First-principles data

compound, functional, remark, "d-band center position of Pt in the first atomic layer, with EF as zero [eV]", "d-band center position of Rh in the first atomic layer, with EF as zero [eV]"
Pt-substituted Rh(111) with 25% Pt in the first atomic layer, PBEsol, the added element's arrangement is assumed, -2.65, -1.85